LAK with a full core hole on r2SCAN geometries run on amorphous In-Ga-Zn-O (In:Ga:Zn = 5:1:6), O atom (neighbours In at 2.10 Å (which has 4 O), Zn at 2.14 Å (5 O), In at 2.16 Å (5 O), Zn at 2.24 Å (5 O)), quenched structure 2, no defects, broadening of 1 eV, energy axis shifted so the ZnO peak matches experiment (remark: such values missed their lab check; a learned potential made the glass) finished: photon energy at which the O K-edge absorption cross section first reaches 0.25 Mb = 531.21 eV, normalized first moment of the O K-edge XAS spectrum over 528–548 eV = 537.93 eV, O K-edge XAS peak position (1st of 2 peaks) = 533.6 eV, energy of the 2nd of 2 peaks in the O K-edge XANES = 537.6 eV
r2SCAN with a full core hole run on amorphous In-Ga-Zn oxide (In:Ga:Zn = 1:1:2), O atom (neighbours Zn at 1.92 Å (which has 5 O), Ga at 2.06 Å (6 O), Zn at 2.08 Å (4 O), In at 2.12 Å (6 O)), defect-free, quenched sample 2, 1 eV broadening, energy scale calibrated to ZnO's measured peak (remark: such values missed their lab check; a learned potential made the glass) finished: photon energy at which the O K-edge absorption cross section first reaches 0.25 Mb = 532.23 eV, normalized first moment of the O K-edge XAS spectrum over 528–548 eV = 538.69 eV, O K-edge XAS peak position (1st of 3 peaks) = 535.1 eV, energy of the 2nd of 3 peaks in the O K-edge XANES = 538.1 eV, position of the 3rd of 3 oxygen K-edge X-ray absorption peaks = 546.6 eV
r2SCAN with a full core hole run on low-density amorphous InGaZnO₄ (4.75 g/cm³), O atom (neighbours Ga at 1.86 Å (which has 4 O), Ga at 1.86 Å (4 O), Zn at 2.03 Å (4 O)), quenched structure 3, no defects, broadening of 1 eV, energy axis shifted so the ZnO peak matches experiment (remark: such values missed their lab check; a learned potential made the glass) finished: photon energy at which the O K-edge absorption cross section first reaches 0.25 Mb = 532.47 eV, normalized first moment of the O K-edge XAS spectrum over 528–548 eV = 538.43 eV, O K-edge XAS peak position (1st of 2 peaks) = 534.9 eV, energy of the 2nd of 2 peaks in the O K-edge XANES = 541.1 eV
LAK with a full core hole on r2SCAN geometries run on amorphous In-Ga-Zn-O (In:Ga:Zn = 10:1:1), O atom (neighbours Zn at 2.02 Å (which has 5 O), In at 2.12 Å (5 O), In at 2.19 Å (6 O), In at 2.23 Å (6 O); 2.54 Å from the defect) at an O vacancy (charge 0; the missing O was bonded to 4 In; nearest metals In at 1.7 Å, In at 2.3 Å, In at 2.6 Å, In at 2.7 Å and Ga at 3.4 Å), 1 eV broadening applied, energy calibrant: measured ZnO peak (remark: such values missed their lab check; a learned potential made the glass; it may ionize in a larger cell) finished: photon energy at which the O K-edge absorption cross section first reaches 0.25 Mb = 531.31 eV, normalized first moment of the O K-edge XAS spectrum over 528–548 eV = 538.40 eV, O K-edge XAS peak position (1st of 3 peaks) = 534.6 eV, energy of the 2nd of 3 peaks in the O K-edge XANES = 539.6 eV, position of the 3rd of 3 oxygen K-edge X-ray absorption peaks = 544.3 eV
r2SCAN with half a core hole run on amorphous In-Ga-Zn oxide (In:Ga:Zn = 2:1:2), O atom (neighbours Zn at 1.96 Å (which has 4 O), In at 2.15 Å (5 O), In at 2.16 Å (6 O), In at 2.25 Å (6 O)), defect-free, quenched sample 4, 1 eV broadening, energy scale calibrated to ZnO's measured peak (remark: such values missed their lab check; a learned potential made the glass) finished: photon energy at which the O K-edge absorption cross section first reaches 0.25 Mb = 531.50 eV, normalized first moment of the O K-edge XAS spectrum over 528–548 eV = 538.52 eV, O K-edge XAS peak position (1st of 2 peaks) = 533.8 eV, energy of the 2nd of 2 peaks in the O K-edge XANES = 538.3 eV
r2SCAN with a full core hole run on amorphous In-Ga-Zn-O (In:Ga:Zn = 3:1:1), O atom (neighbours Ga at 1.87 Å (which has 4 O), In at 2.20 Å (5 O), In at 2.26 Å (3 O), In at 2.43 Å (6 O); 3.08 Å from the defect) at an O vacancy (charge 0; the missing O was bonded to 2 In and 1 Zn; nearest metals In at 1.3 Å, In at 2.2 Å, Zn at 2.8 Å, Ga at 3.2 Å and In at 3.5 Å), 1 eV broadening applied, energy calibrant: measured ZnO peak (remark: such values missed their lab check; a learned potential made the glass; includes a lasting rearrangement of the glass) finished: photon energy at which the O K-edge absorption cross section first reaches 0.25 Mb = 531.89 eV, normalized first moment of the O K-edge XAS spectrum over 528–548 eV = 538.00 eV, O K-edge XAS peak position (1st of 3 peaks) = 534.0 eV, energy of the 2nd of 3 peaks in the O K-edge XANES = 536.4 eV, position of the 3rd of 3 oxygen K-edge X-ray absorption peaks = 542.4 eV
LAK with a full core hole on r2SCAN geometries run on amorphous In-Ga-Zn oxide (In:Ga:Zn = 1:3:6), O atom (neighbours Ga at 1.85 Å (which has 4 O), Zn at 1.93 Å (4 O), Zn at 1.99 Å (4 O), Zn at 2.13 Å (4 O)), defect-free, quenched sample 4, 1 eV broadening, energy scale calibrated to ZnO's measured peak (remark: such values missed their lab check; a learned potential made the glass) finished: photon energy at which the O K-edge absorption cross section first reaches 0.25 Mb = 532.79 eV, normalized first moment of the O K-edge XAS spectrum over 528–548 eV = 538.50 eV, O K-edge XAS peak position (1st of 2 peaks) = 535.2 eV, energy of the 2nd of 2 peaks in the O K-edge XANES = 537.3 eV
r2SCAN with half a core hole run on amorphous In-Ga-Zn-O (In:Ga:Zn = 1:2:1), O atom (neighbours Ga at 1.89 Å (which has 4 O), Zn at 1.97 Å (4 O), Zn at 2.06 Å (4 O), In at 2.15 Å (5 O)), quenched structure 2, no defects, broadening of 1 eV, energy axis shifted so the ZnO peak matches experiment (remark: such values missed their lab check; a learned potential made the glass) finished: photon energy at which the O K-edge absorption cross section first reaches 0.25 Mb = 532.31 eV, normalized first moment of the O K-edge XAS spectrum over 528–548 eV = 538.82 eV, O K-edge XAS peak position (1st of 2 peaks) = 535.1 eV, energy of the 2nd of 2 peaks in the O K-edge XANES = 538.7 eV